Cr_Nb in B-Nb2O5 in #15 (each chemical potential set to the energy per atom of the pure element) was studied in rev-vdW-DF2 with HSE06 band edges (remark: not checked against measurements), where its defect formation energy with EF halfway between the VBM and CBM equals 4.01 eV and its preferred defect charge q with the electron chemical potential at mid-gap equals 1 e.
Within ωB97X-D3(BJ), gaseous Ta(SH)5⁺ (doublet, cation of: pentakis(sulfanyl)tantalum) is found to have a zero-point energy of 1.306 eV.
Within r²SCAN-D4/SMD//B3LYP-D4 with no outer waters, the aqueous half-reaction [RuF(OH)(H2O)4]²⁺ + H⁺ + e⁻ ⇌ [RuF(H2O)5]²⁺ (remark: the same calculation in ωB97M-V/SMD missed its lab check; the method's mean absolute error on like measurements is 0.26 V) is found to have a standard half-cell reduction potential versus SHE of 0.80 V.
Within DFT-LDA, monoclinic Hf0.5Zr0.5O2, space group P21/c, with Ti substituted on 6.25% of the cation sublattice (on a (001) polar-phase template at 0% epitaxial strain, in its own energetically favored orientation, one Hf15Zr15Ti2O64 quasirandom configuration) (remark: not checked against measurements) is found to have a smallest pseudocubic lattice constant of 4.976 angstrom, a middle pseudocubic lattice parameter of 5.185 angstrom and a max(apc, bpc, cpc) of 5.203 angstrom.
The reaction Hf(OiPr)4 → Hf(OiPr)3* + OiPr* (Hf(OiPr)4 = tetraisopropoxohafnium) at a full inhibitor layer of bis(dimethylamino)dimethylsilane (bound by SiMe2(NMe2)2 → SiC4H12N* + C2H6N*; 1.3 per nm²), less one molecule per cell, on bare (110) face of tungsten (1.48 nm² of surface per supercell) was studied in r²SCAN+rVV10, where its Bader charge of the reacting Hf atom at the transition state equals 2.21 e and its Bader charge of the reacting O atom at the transition state equals -1.20 e.
Within B3LYP-D4/C-PCM, the transition state in the aqueous cleavage of the Si-N bond of Si(NH2)-NH at a corner of the cage Si4(NH)6, whose other corners bear H (a cluster model of silicon nitride) by H3PO4 (3 further explicit waters, etchant at 1 mol/L, direct path with no adduct; at this point: Si-O forms and Si-N breaks) is found to have a length of the Si–N bond to the leaving group of 1.917 angstrom, an absolute value of the imaginary frequency of 74 cm⁻¹, a Si-O distance (forming bond) of 2.502 angstrom and an attack angle relative to the bond to the leaving group of 176 deg.
Within HSE06 hybrid DFT, nitrogen incorporated in place of oxygen in an amorphous oxide of In, Ga and Zn in the atomic ratio 1:1:2 (O site originally coordinated by two Ga at 1.84 and 1.88 Å and one Zn at 1.97 Å) (remark: a learned potential made the glass; not checked against measurements, and a related check on crystals missed; a single hole may be bound too weakly; one site in one model; includes a lasting rearrangement of the glass) is found to have a correlation energy U including structural relaxation of -0.16 eV.
the gas-phase dissociation Al(MeCp)Me2⁻ (rearranged) → AlMe2 + MeCp⁻ was studied in ωB97M-V//ωB97X-D3(BJ) (remark: not checked against measurements; the ion is at best metastable), where its E_diss at 0 K equals 1.68 eV.
Within scalar-relativistic LDA, the sodium–molybdenum neutral-atom pair in isolation (lowest-lying state found, unrestricted orbitals) (remark: unlike r2SCAN's) is found to have a net number of unpaired electrons at 0.25 Å of 1.
Within rev-vdW-DF2, Mo(CO)* on Si-terminated Mo3Si(110) is found to have a shortest Mo(adsorbate)–Mo(surface) bond length of 2.38 angstrom, a shortest Mo-Si distance (adsorbate Mo, surface Si) of 2.61 angstrom, an intra-adsorbate Mo–C bond length of 2.03 angstrom and an intra-adsorbate C–O bond length of 1.16 angstrom.
Within r²SCAN ΔSCF on r²SCAN+rVV10 geometries, an O atom (bonded to O, and to Ir of the surface) of intact adsorbed O3 on Ir(111), with a quarter layer of O in fcc hollows (2×2) (coverage 0.98 per nm²) (remark: at best metastable, as a reacted form is lower) is found to have an O 1s BE (vs. EF, one-point calibration to experiment) of 530.67 eV.
An O atom (of a hydroxyl; neighbours Ga at 1.91 Å (which has 4 O), In at 2.22 Å (6 O), In at 2.27 Å (6 O); H at 0.994 Å; 0.99 Å from the defect) at interstitial H (charge +1; as a hydroxyl; nearest metals Ga at 2.3 Å, In at 2.6 Å, In at 2.8 Å, In at 3.0 Å and In at 3.0 Å) in a-In-Ga-O (cation ratio In:Ga = 3:1) was studied in HSE06 on r²SCAN geometries (remark: such values missed their lab check; a learned potential made the glass), where its C_Q(¹⁷O) equals -4.86 MHz and its ηQ equals 0.40.
An O atom (bonded to 2 In and 1 Ga at 1.92 to 2.21 Å) in a-InGaZnO4 (cooling rate 270 K/ps) (quenched, defect-free, sample ID 4) was studied in r2SCAN meta-GGA (remark: such values missed their lab check; a learned potential made the glass; the sign means little, as η is near 1), where its C_Q(¹⁷O) equals 5.02 MHz and its ηQ equals 0.99.
Within PBEsol on HSE06 geometries, the Hf_Si–O_i center in alpha-quartz O2Si in #154 (charge -1, spin 1/2, about C1 symmetry, nucleus: O with 1 Si at 1.68 Å and 1 Hf at 2.05 Å, part of the defect, 2.05 Å from the atom with the most spin) is found to have an isotropic hyperfine parameter a for ¹⁷O of -13.5 MHz, an electron–nuclear dipolar coupling constant T for ¹⁷O (A∥ = A_iso + 2T) of -71.6 MHz, a ¹⁷O quadrupolar coupling constant CQ of -4.83 MHz and a site spin magnetisation (Voronoi-cell integration) of 0.438 electrons.
Within HSE06-D3(BJ)//r²SCAN+rVV10, the reaction [C5H7O2]* + Ru(tmm)(CO)3 → [C5H7O2]Ru(tmm)(CO)2* + CO (Ru(tmm)(CO)3 = tricarbonyl(trimethylenemethane)ruthenium) at a full inhibitor layer of acetylacetone (enol) (bound by Hacac + OH* → C5H7O2* + H2O; 2.8 per nm²) on Cu2O(100) with a bridging OH density of 5.6 nm⁻², as a model of the native oxide on Cu (1.43 nm² of surface per supercell) (remark: not checked against measurements; an unconfirmed saddle) is found to have a saddle-point energy relative to the isolated reactants of 1.81 eV and a reaction barrier from the adsorbed state of 2.25 eV.
SiH2Br(ads) → SiHBr(ads) + H(ads) on tetragonal MoSi2(110) (Mo/Si termination) was studied in rev-vdW-DF2 (remark: not checked against measurements), where its ΔEr (each adsorbed species calculated separately) equals 0.03 eV.
self-trapped holes (a peroxide at charge +2) in amorphous In-Ga oxide (In:Ga = 1:1) (on atoms within a few Å of an O site at the top of the valence band, originally bonded to Ga at 1.91 Å, In at 2.04 Å, In at 2.13 Å) was studied in HSE06 (relaxed in HSE06) (remark: a learned potential made the glass; not checked against measurements, and a related check on crystals missed; one site in one model), where its (2+/0) level's depth below the conduction band minimum equals 1.98 eV, its (2+/1+) level's depth below the conduction band minimum equals 1.86 eV, its (1+/0) level's depth below the conduction band minimum equals 2.10 eV, its (2+/0) level relative to the valence band maximum equals 0.93 eV, its (2+/1+) level relative to the valence band maximum equals 1.05 eV and its (1+/0) level relative to the valence band maximum equals 0.80 eV.
the reaction Ru(EtCp)2(g) + 19 H2(g) → Ru(s) + 14 CH4(g) was studied in ωB97M(2) with measured sublimation enthalpies (remark: the same calculation in ωB97M-V missed its lab check), where its ΔrH(298 K) equals -12.08 eV.
the gas-phase abstraction Cu(acac)2 + CH3 → Cu(CH3C(O)CHC(CH2)O)(acac) + CH4 (acac: acetylacetonate) was studied in ωB97X-D3(BJ), where its Hirshfeld stockholder charge on the first product's copper atom equals 0.65 e, its length of the newly formed C–H bond in the second product equals 1.10 angstrom, its Mayer bond order between the newly bonded C and H atoms in the second product equals 1.00 and its Hirshfeld atomic charge of C in the second reaction product equals -0.17 e.
The reaction Si2H6(g) → Si2H5* + H* (dissociative adsorption) at the two atoms of one dimer (bare Si and bare Si) on clean Si(001)-2×1 at an in-plane strain of −3.0% (slab model with a 2.22 nm² lateral cell) was studied in r²SCAN+rVV10 (remark: not checked against measurements), where its binding energy before reaction (negative if bound) equals -0.62 eV and its ΔE_rxn from the separated reactants to the product equals -2.53 eV.
Li replacing Zn at the 180° (10-10) DW in wurtzite-phase ZnO (IDB* boundary (zigzag), defect carrying charge -1, sheet density of one defect per 101 Å²) was studied in PBEsol on r²SCAN+rVV10 geometries (remark: not checked against measurements; uncorrected for its images' field, which can attract the wall), where its Eb to the domain wall (positive if attractive) equals 0.060 eV and its absolute energy difference between the two domains equals 0.000 eV.
Within PBE0-D3(BJ)/SMD//B3LYP-D4 with no outer waters, the aqueous equilibrium [RuF3(OH)(H2O)2] + HF ⇌ [RuF4(H2O)2] + H2O (remark: not checked against measurements, and ωB97M-V/SMD's mean absolute error on binding constants is 8.1 log units) is found to have a log_10 K (25 °C) of 0.8.
Within harmonic transition-state theory on r²SCAN+rVV10//rev-vdW-DF2, cyclo[CCHCHCHCH]_ads → cyclo[CCCHCHCH]_ads + H_ads at the rhodium (211) surface (remark: the same calculation in rev-vdW-DF2 missed its lab check on barriers; the slab's lower magnetic state isn't used) is found to have a log10(kf/s⁻¹) at 200 °C of 4.6, a log10(kf/s⁻¹) at 300 °C of 6.1, a log10(kf/s⁻¹) at 400 °C of 7.2 and a log10(k_rev/s⁻¹) at 300 °C, per site at unit coverages of 7.4.
Within r²SCAN+rVV10, atomic nitrogen on the bare RuAl(110) surface (coverage of 1.00 nm⁻²) is found to have a sum of the net atomic Bader charges over the adsorbate of -1.16 e, a ΔWF on adsorption of 0.12 eV and an absolute Hirshfeld spin moment of the adsorbate of 0.00 μ_B.